{"compound": "Ga for Si in plane 2 (site 1, with 4 Si as neighbours) at a contact of amorphous Ti0.50Si0.50 on Si, sample 23", "method": "a tunnelling model on r2SCAN (VASP, relaxed, force limit: 0.01)", "log10 of the specific contact resistance in Ω cm²": -9.14}
{"compound": "Se substituting for Si in plane 3 (site 1, 4 Si neighbors) at the a-Ti₀.₅₀Si₀.₅₀/Si interface, wide sample 1", "method": "a tunnelling model on r2SCAN (VASP, relaxed)", "log10 of the specific contact resistance in Ω cm²": -9.43}
{"compound": "P-doped a-Ti₀.₅₀Si₀.₅₀/Si contact sample 7 (dopant on Si site 2, layer 2, coordination: 1 Ti + 4 Si)", "method": "a tunnelling model on HSE06+SOC", "log10 of the specific contact resistance in Ω cm²": -9.18}
{"compound": "Sn-doped a-Ti₀.₃₃Si₀.₆₇ contact on Si (sample 3, dopant on Si site 1 in the film, next to 4 Si)", "method": "a tunnelling model on r2SCAN (VASP, relaxed)", "log10 of the specific contact resistance in Ω cm²": -9.01}
{"compound": "sample 15 of the contact of amorphous Ti₀.₅₀Si₀.₅₀ on silicon with Si replaced by As at plane 2, site 1 (4 Si neighbours)", "method": "a tunnelling model on r2SCAN (VASP, relaxed)", "log10 of the specific contact resistance in Ω cm²": -9.32}
{"compound": "In for Si in plane 3 (site 1, with 4 Si as neighbours) at a contact of amorphous Ti0.33Si0.67 on Si, sample 4", "method": "a tunnelling model on HSE06+SOC", "log10 of the specific contact resistance in Ω cm²": -9.21}
{"compound": "Si-site Ga at the junction of amorphous Ti₀.₅₀(Si,Ge)0.50 with Si₀.₅Ge₀.₅ (sample no. 4, layer 2, site no. 1, local environment: 3 Ge, 1 Si)", "method": "a tunnelling model on HSE06+SOC", "log10 of the specific contact resistance in Ω cm²": -9.03}
{"compound": "Al substituting for Si in plane 4 (site 8, 4 Si neighbors) at the a-Ti₀.₅₀Si₀.₅₀/Si interface, wide sample 7", "method": "a tunnelling model on HSE06+SOC", "log10 of the specific contact resistance in Ω cm²": -9.10}
{"compound": "C-doped a-Pt₀.₅₀Si₀.₅₀/Si contact sample 1 (dopant on Si site 3, layer 1, coordination: 1 Pt + 3 Si)", "method": "a tunnelling model on r2SCAN (VASP, relaxed)", "log10 of the specific contact resistance in Ω cm²": -8.66}
{"compound": "S substituting for Si in plane 4 (site 8, 4 Si neighbors) at the a-Ti₀.₅₀Si₀.₅₀/Si interface, wide sample 7", "method": "a tunnelling model on HSE06+SOC", "log10 of the specific contact resistance in Ω cm²": -9.35}
{"compound": "sample 2 of the contact of amorphous Co₀.₅₀Si₀.₅₀ on silicon with Si replaced by Ga at plane 4, site 2 (4 Si neighbours)", "method": "a tunnelling model on r2SCAN (our DFT code, unrelaxed)", "log10 of the specific contact resistance in Ω cm²": -9.42}
{"compound": "sample 4 of the contact of amorphous Ni₀.₅₀Si₀.₅₀ on silicon with Si replaced by As at plane 2, site 3 (4 Si neighbours)", "method": "a tunnelling model on HSE06+SOC", "log10 of the specific contact resistance in Ω cm²": -9.11}